{"formula": "AgMnSi", "sg": "P4/nmm, #129", "xc": "MS2", "net spin moment [μB per atom]": 0.72}
{"formula": "CSi5", "sg": "R32, #155", "case": "(0001) in-plane biaxial strain of +1%", "xc": "PBEsol", "calculated energy band gap [eV]": 0.00}
{"formula": "87R-silicon carbide", "xc": "HSE06", "cell length a [angstrom]": 3.074, "unit cell dimension c [angstrom]": 218.7, "ρ [g cm⁻³]": 3.238, "mean distance to the closest neighbouring atom [angstrom]": 1.882, "distance from silicon to the closest atom in its first coordination shell [angstrom]": 1.881, "maximum distance from Si to its first-shell neighbors [angstrom]": 1.890, "measured": "a = 3.073, c = 188.5 Å (75R); SiC (phase not stated): density = 3.21 g/cm³ (pore-free)"}
{"formula": "Sc3S", "sg": "Cmcm, #63", "case": "uniaxial strain ∥ [010]: +3%, transverse dimensions constant", "xc": "r²SCAN", "electronic density of states near the Fermi level (within about 0.2 eV) [states/eV per atom]": 0.857, "strain energy [meV atom⁻¹]": 5.641, "longitudinal stress in uniaxial tension (+) or compression (−) [GPa]": 3.311}
{"formula": "Cs2CdSnTeSe3", "sg": "Cm", "xc": "MACE-MPA-0 (machine-learned potential)", "average volume per atom [Å^3/atom]": 38.0}
{"formula": "AlZrSc5Sn", "sg": "Amm2", "xc": "PBEsol", "calculated energy band gap [eV]": 0.00}
{"formula": "TaMo4", "sg": "C2/m, #12", "xc": "TM", "electronic density of states near the Fermi level (within about 0.2 eV) [states/eV per atom]": 0.512}
{"formula": "GaBN2", "sg": "P-4m2", "xc": "evGW0@r2SCAN", "calculated minimum vertical band gap [eV]": 5.070}
{"formula": "Sr2HfSnO6", "sg": "C2/m", "xc": "MACE-MPA-0 (machine-learned potential)", "formation enthalpy [eV/atom]": -2.98}
{"formula": "HfZrPtSe6", "sg": "Cm, #8", "xc": "r²SCAN", "directionally averaged hole effective mass (harmonic mean) [mₑ]": 0.490}
{"formula": "Co5Al", "sg": "P-62m, #189", "xc": "MS-PBEl", "electronic density of states near the Fermi level (within about 0.2 eV) [states/eV per atom]": 0.813, "spin polarization near EF [%]": -56.10, "maximum spin magnetic moment on a single atom [μB]": 1.665}
{"formula": "HfTi3N2", "sg": "Imma, #74", "xc": "PBEsol", "formation enthalpy [eV/atom]": -1.44}